* M-type lutetium orthotantalate, -1.5% uniaxial strain along [001]: r2SCAN a-axis length 6.887 Å, cell length b 10.88 Å, c lattice constant 4.950 Å, theoretical density 9.876 g/cm³, mean nearest-neighbor separation 1.950 Å, smallest first-neighbour distance of tantalum 1.860 Å [observed: unstrained LuTaO4 (phase not stated): density 9.75 g/cm³]
* In₂SbBi (I4̄2d, #122): PET-MAD-S 1.6 (machine-learned potential) heat of formation -0.16 eV atom⁻¹
* LiAu₂ZnAl (P3m1, #156), on the lattice of MgAu2ZnAl: PBEsol theoretical band gap 0.00 eV
* PbSn₂Te₂Se (C2, #5): r2SCAN+rVV10 (remark: doubtful: it includes the strain energy of another functional's geometry) heat of formation -0.40 eV atom⁻¹
* AgLa₂Y (P4mm, #99): PBEsol bulk modulus B 36 GPa
* ordered PbS₀.₆Te₀.₄ (C2/m, #12): PBEsol harmonic mean of the directional hole effective masses 0.115 m_0, polycrystalline shear modulus in the Voigt-Reuss-Hill approximation 28.39 GPa, E_VRH 71.93 GPa, ν_VRH 0.267, polycrystalline P-wave velocity 3.329 km/s
* Fr2Na3I2Br3 (C2/m): r2SCAN static dielectric constant 6.7
* LaCo₂In₂B (P4/mmm, #123): PBEsol bulk modulus B 117 GPa
* InGaAlSb3 (P3m1): r2SCAN (remark: without LO-TO splitting) highest Γ-point phonon frequency 318 cm-1
* 6H-zinc(II) sulfide (P6₃mc, #186), at 3 GPa: SCAN+rVV10 theoretical band gap 2.89 eV [observed: ZnS (6H, P63mc) at ambient pressure: band gap 3.84 eV]
* In₄NPAs₂ (P4̄2m, #111): LDA (remark: without LO-TO splitting) highest Γ-point phonon frequency 433 cm-1
* PdPtH₆ (R3̄, #148): mBEEF mean atomic volume 9.1 Å³ per atom
* SrCaYAgSe4 (P2/m), +0.8% biaxial strain in the (001) plane: HSE06 theoretical band gap 1.85 eV
* GaIn₃As₃Sb (Cm, #8): HSE06 theoretical min. direct gap 0.387 eV, harmonic mean of the directional hole effective masses 0.064 m_0
* RbO₂Cl (Cmcm, #63): HSE06 theoretical min. direct gap 4.718 eV
* Ca₂PtAuP₂ (P6̄m2, #187): PBEsol+SOC density of electronic states g(E) within roughly 0.2 eV on either side of the Fermi level 0.295 states/eV per atom